With transition-state theory on rev-vdW-DF2//r2SCAN+rVV10, we obtain for the reaction SiH2(NEt2)2 → SiH(NEt2)2* + H* (SiH2(NEt2)2 = bis(diethylamino)silane) at a full inhibitor layer of butanethiol (bound by BuSH → C4H9S* + ½ H2; 5.9 per nm²) on bare Mo(110) (1.54 nm² cell, gas at 10 Pa) (remark: not checked against measurements; a surface atom is drawn up, over an unknown barrier; from a constrained structure, not a true saddle; with estimated vibrations) a log10 of the rate constant of the reaction from the adsorbed state in s⁻¹ (250 °C) of -51.3.

Calculations on the vapor-phase oxidative addition (OA) step Ru(CO)$_3$ + CH$_3$CH$_2$I → Ru(C$_2$H$_5$)I(CO)$_3$ with PW6B95-D3(BJ)//ωB97X-D3(BJ) (remark: the same calculation in ωB97M-V missed its lab check on transition metals' reaction enthalpies) yield a reaction enthalpy at 298 K of -210.2 kJ/mol.

Calculations on polar orthorhombic ZrO$_2$ with Ce substituting for 6.25% of the cations (uniform switching with polar-spacer interchange, (001) film, ε$_{biax}$ = -3%, one quasirandom Zr$_{30}$Ce$_2$O$_{64}$ cell) with HSE06 on r2SCAN+rVV10 geometries (remark: not checked against measurements) yield a switching barrier of 30.7 meV per formula unit.

With a mean-field microkinetic model on r2SCAN+rVV10//rev-vdW-DF2 (worse than guessing on published processes), we obtain for thermal-mode ALD of NiSi, step 1 Ni(CH$_2$CHCH$_2$)$_2$, step 2 SiH$_2$Cl$_2$, on the NiSi(111) growth surface with both Ni and Si in the terminating layer (doses: 10 Pa for 2 s then 100 Pa for 10 s, with 5 s purges) (remark: this model missed its lab check; growth from the precursor alone may be false; the model has no sink for the precursor's carbon, so any that stays limits growth; unlimited, CVD-like growth from an endless supply of gas, off the film's composition, with solid C favoured; the precursor alone deposits more if its residues can form a compound) a net Ni growth per cycle (400 °C) of 2.4 atoms/nm² and a net Si growth per cycle (400 °C) of 0.00 atoms/nm².

With rev-vdW-DF2, we obtain for CH$_3$OH* → CH$_3$* + OH* on Al-terminated Al$_3$Ti(110) (remark: not checked against measurements) a reaction energy (each species adsorbed separately) of -1.24 eV.

Calculations on F on O's site in a stack of amorphous HfO2 and amorphous SiO2 between TiN(001) electrodes with 1.7 more O per nm² (2.1 Å from the outermost electrode plane at interface 2 (with a-SiO$_2$), site bonded to 1 Si and 1 Ti, 8.6×10¹³ cm⁻²) with DFT-HSE06 (remark: one site in one model) yield a number of Bader electrons that the electrode gains from the defect of 0.46 and a Bader charge of the F atom of -0.89 e.

Calculations on migration of the Ru interstitial in Ta$_2$AlC [No. 194] with HSE06 on r2SCAN geometries (remark: not checked against measurements; a hybrid on so coarse a k-mesh is unreliable in a metal) yield a migration barrier (within the (001) plane) of 0.41 eV.

Calculations on an O atom (of a hydroxyl; neighbours Zn at 2.16 Å (which has 5 O), In at 2.20 Å (6 O), In at 2.26 Å (6 O); H at 0.977 Å; 0.98 Å from the defect) at interstitial H (charge +1; as a hydroxyl; nearest metals Zn at 2.5 Å, Zn at 2.5 Å, In at 2.6 Å, Zn at 2.7 Å and In at 2.7 Å) in amorphous InGaZnO_x (In/Ga/Zn molar ratio 1/1/4) with HSE06 ΔSCF on r2SCAN geometries (remark: a learned potential made the glass; includes a lasting rearrangement of the glass; without the cell's charged background, about 0.2 eV higher per unit of positive charge) yield a core-level O 1s binding-energy shift (relative to its element's mean in the defect-free film) of 1.48 eV.

With DFT-r2SCAN, we obtain for the O-O pair ($\mathrm{O_{i}}$–$\mathrm{O_{i}}$) in InGaZnO$_4$ [No. 10] (Ga and Zn ordered in rows, charge -2, C1 symmetry, local vibrational mode: the 2nd highest of 2) (remark: the structure may be metastable in r2SCAN; may depend on the cell's size and k-points) a share of the mode's kinetic energy (on the defect's O nearest to Ga) of 0.71, a share of the mode's kinetic energy (on a nearby O, the higher in share of 2 such) of 0.07, a share of the mode's kinetic energy (on a nearby O, the lower in share of 2 such) of 0.07 and a share of the mode's kinetic energy (on a Ga 1.84 Å from the defect's O) of 0.03.

Calculations on interstitial vanadium in diamond cubic Si [No. 227] (charge +1, spin 2, about D2d symmetry, nucleus: Si with 4 Si at 2.35 to 2.36 Å, 5.95 Å from the atom with the most spin, mean of 8 alike) with PBEsol on HSE06 geometries (remark: the ground state is unsure; not a gapped ground state in this method) yield a net spin on the atom (in its Voronoi cell) of 0.013 electrons.

Calculations on interstitial Zr ($\mathrm{Zr_{i}}$) in CoSi$_2$ [No. 225] with DFT-PBEsol (remark: not checked against measurements) yield a formation energy relative to that of Zr's most stable site (extreme Co-rich limit, where a native defect costs no energy) of 0.12 eV, a formation energy relative to that of Zr's most stable site (extreme Si-rich limit, where a native defect costs no energy) of 0.00 eV and a formation energy relative to that of Zr's most stable site (chemical potentials midway between their two extremes) of 0.00 eV.

With HSE06-D3(BJ)//r2SCAN+rVV10, we obtain for the reaction OH* + tBuCOOH → O2CtBu* + H2O (tBuCOOH = pivalic acid) on amorphous Al$_2$O$_3$ with 7.2 OH/nm² (cell footprint 1.11 nm²) (remark: not checked against measurements; one patch of a glass that a learned potential made; other bonds change too; the slab has a lower form) a reaction energy (from the separated reactants to the separated products) of -0.28 eV and a desorption energy of the gaseous product of 1.01 eV.

With rev-vdW-DF2, we obtain for the reaction TiCpCl3* + H* → TiCpCl2* + HCl* on Si-terminated C54-TiSi2(111) (remark: this method puts whole depositions too far uphill) a reaction energy (each species adsorbed separately) of 0.76 eV.

Calculations on Ta(NH$_2$)I_ad + H_ad → Ta(NH$_2$)_ad + HI_ad on TaN(10-11) (ε phase, N-terminated) with optB88-vdW//rev-vdW-DF2 (remark: this method puts whole depositions too far uphill) yield a reaction energy (each species adsorbed separately) of 2.56 eV.

Calculations on F replacing C ($\mathrm{F_{C}}$) in 4H-SiC [No. 186] (4H structure, off-center F_C(h) with charge -1 at 1 × 10²⁰ cm⁻³, phonon scattering by carriers excluded, direction-averaged) with HSE06 (partly with r2SCAN force constants) + T-matrix and Boltzmann transport (remark: the same calculation in r2SCAN missed its lab check on dopants that give free carriers; the defect's scattering is probably a little low; from a small supercell, whose images affect the defect strongly) yield a reduction of the lattice thermal conductivity at 300 K of 63 % and an added thermal resistivity at 300 K of 3.7 m K/kW.

Calculations on a Ga atom (bonded to 4 O; to 5 O without the defect; 2.42 Å from the defect) at an O vacancy holding one H (charge -1; as H on metal; the missing O was bonded to 1 In and 3 Ga; nearest metals Ga at 1.8 Å, Ga at 2.2 Å, In at 2.2 Å, Ga at 2.4 Å and Ga at 3.0 Å) in amorphous InGaZnO_x (In/Ga/Zn molar ratio 1/3/2) with HSE06 on r2SCAN geometries (remark: such values missed their lab check; a learned potential made the glass; metals trap two of the electrons, and in HSE06 such forms are almost never as stable as charge +1; includes a lasting rearrangement of the glass; the sign means little, as η is near 1) yield a quadrupole coupling C_Q of ⁷¹Ga of 14.6 MHz.